Calculated properties

According to rev-vdW-DF2, the band of the antisymmetric stretch of H bonded to Ru and Si (mixed with the symmetric stretch of H bonded to Ru and Si; 2 modes per cell) at the reacting site after the step SiH3(NiPr2) → SiH3* + NiPr2* on bare Ru(0001) (1.0 nm² cell) (remark: not checked against measurements; the product may have lower forms) has an IIR per cell (E ⊥ surface) of 0.0 km/mol.
According to r2SCAN+rVV10, the band of the symmetric Si-C stretch of CH3 bonded to Si (one mode per cell) at the reacting site after the step O-H* + SiMe3(NEt2) → O-SiMe2(NEt2)* + CH4 on α-cristobalite SiO2(101) with 4.9 single silanols per nm² (1.6 nm² cell) (remark: not checked against measurements; the product may have lower forms; less sure, as it couples to atoms that were held) has an IIR per cell (E ⊥ surface) of 1.3 km/mol.
According to r2SCAN+rVV10, the band of the rock of CH3 bonded to Si (the lower in wavenumber of 2 such; one mode per cell) at the reacting site after the step N-H* + SiMe3(NMe2) → N-SiMe2(NMe2)* + CH4 on β-Si₃N₄(0001) (NH₂: 6.0 nm⁻², NH: 6.0 nm⁻²) (1.5 nm² supercell) (remark: not checked against measurements; the product may have lower forms) has an IIR per cell (E ⊥ surface) of 0.0 km/mol.
At the r2SCAN+rVV10 level, the band of the rock of SiH2 bonded to Cl and Ge (one mode per cell) at the reacting site after the step SiH2Cl2(g) → SiH2Cl* + Cl* (at neighbouring atoms of two dimers in one row (bare Ge and bare Ge)) on Si (001) (2×1 phase, H-capped elsewhere) (2.4 nm² supercell) (remark: not checked against measurements; the product may have lower forms) shows an IIR per cell (E ⊥ surface) of 2.2 km/mol.
According to r2SCAN+rVV10, the band of the twist of CH2 bonded to two C (mixed with the twist of CH2 bonded to C and Si; one mode per cell) at the reacting site after the step O-H* + Si(nPr)Cl3 → O-Si(nPr)Cl2* + HCl on hydroxylated m-HfO₂(1̄11) with 2.3 terminal and 2.3 bridging OH groups per nm² (1.3 nm² supercell) (remark: not checked against measurements; the product may have lower forms) has an IIR per cell (E ⊥ surface) of 0.3 km/mol.
According to rev-vdW-DF2, the band of the Mo-O stretch of O bonded to C and three Mo (mixed with the skeletal bend at Mo bonded to 10 Mo and O; the lower in wavenumber of 2 such; one mode per cell) at the reacting site before the step OMe* + H* → MeOH (earlier: MeOH dissociates at a bond to H) on bare (110)-oriented Mo (1.1 nm² supercell) (remark: not checked against measurements) has an IIR per cell (E ⊥ surface) of 0.1 km/mol.
At the PBEsol level, the band of the antisymmetric Ga-O stretch of O bonded to three Ga and Zn (mixed with the Zn-O stretch of O bonded to three Ga and Zn; one mode per cell) at the reacting site before the step O-GaMe2* + H2O → O-GaMe(OH)* + CH4 (earlier: GaMe3 binds at O-H and loses Me as CH4) on amorphous InGaZnO₄ with 6.9 OH/nm² (1.2 nm² supercell) (remark: not checked against measurements; one small patch, and a learned potential made the glass; noisy force constants; less sure, as it couples to atoms that were held; rough, from few k-points) shows an infrared intensity per cell, sum of the two in-plane polarizations of 390 km/mol.
At the PBEsol level, the band of the symmetric C-H stretch of CH3 bonded to Si (3 modes per cell) at the reacting site before the step O-SiMe3* + TiCl4 → O-TiCl3* + SiMe3Cl (earlier: SiMe3(NMe2) binds at O-H and loses NMe2 as HNMe2) on OH-terminated α-Al₂O₃(0001) with 15.3 bridging OH nm⁻² (1.4 nm² supercell) (remark: not checked against measurements; rough, from few k-points) shows an infrared intensity per cell, sum of the two in-plane polarizations of 25 km/mol.